{"formula": "LaFeO3 (100) [Pnma] on top of CdTe (110) [F-43m]", "xc": "r²SCAN+rVV10", "ideal work of separation (W_sep) [J/m2]": 0.657, "minimum atom–atom distance between film and substrate [Å]": 2.21, "dipole potential step across the interface [eV]": -0.505}
{"formula": "BaTe (100) [Fm-3m] on top of Ca3SnO (100) [Pm-3m]", "xc": "r²SCAN+rVV10", "ideal work of separation (W_sep) [J/m2]": 0.648, "minimum atom–atom distance between film and substrate [Å]": 2.69, "dipole potential step across the interface [eV]": 0.517}
{"formula": "ScSi (010) [Cmcm] on top of Co2B (110) [I4/mcm]", "xc": "r²SCAN+rVV10", "ideal work of separation (W_sep) [J/m2]": 3.85, "minimum atom–atom distance between film and substrate [Å]": 2.40, "contact potential [eV]": -2.11}
{"formula": "Zr3GeO8 (001) [I-42m] on top of Sb2Te2Se (0001) [R-3m]", "xc": "r²SCAN+rVV10", "ideal work of separation (W_sep) [J/m2]": 0.325, "minimum atom–atom distance between film and substrate [Å]": 3.29}
{"formula": "Ba (110)/V-terminated V2AlC (0001) (211 MAX type)", "xc": "r²SCAN+rVV10", "separation work [J/m2]": 1.93, "work of adhesion (limited to the metal's work of cohesion) [J/m2]": 0.798, "contact angle [degrees]": 0, "interfacial separation [Å]": 2.90}
{"formula": "CuAlO2 (10-10) [P6_3/mmc] on top of SrWO4 (001) [I4_1/a]", "xc": "r²SCAN+rVV10", "ideal work of separation (W_sep) [J/m2]": 0.556, "minimum atom–atom distance between film and substrate [Å]": 2.42, "dipole potential step across the interface [eV]": 0.442}
{"formula": "P42/mnm TaO2(100) on Pnma LaBO3(011)", "xc": "r²SCAN+rVV10", "remark": "this method failed a lab check: work of separation", "ideal work of separation (W_sep) [J/m2]": 0.497}
{"formula": "V (110)/AlF3 (01−12) (rhombohedral trifluoride type)", "xc": "r²SCAN+rVV10", "remark": "this method failed a lab check: a work of adhesion's change between two substrates", "separation work [J/m2]": 1.10, "work of adhesion (limited to the metal's work of cohesion) [J/m2]": 1.10, "contact angle [degrees]": 128}